Calculated properties

tetragonal V₃Cu₂ (I4/mmm), Zn replacing Cu (Zn_{Cu}), 1-in-10 replacement / LDA (remark: doubtful: it includes the strain energy of another functional's geometry) / ΔE_sub: -0.14 eV
monoclinic Zr₆NbAu (C2/m), In replacing Au (In_{Au}), 1-in-4 replacement / r2SCAN (remark: doubtful) / ΔE_sub: 0.06 eV
rhombohedral Hf₂ZrC₂ (R3̄m), Sc replacing Zr (Sc_{Zr}), 1-in-7 replacement / PBEsol / ΔE_sub: 0.76 eV
monoclinic La₆AgGa (C2/m), Zn replacing Ag (Zn_{Ag}), 1-in-4 replacement / rev-vdW-DF2 (remark: doubtful: it includes the strain energy of another functional's geometry) / ΔE_sub: -0.12 eV